Cs6AgAuO2 (P-6m2) / DFT-HSE06 / formation energy referenced to the P63/mmc phases of Cs3AuO and Cs3AgO: 1.238 meV atom⁻¹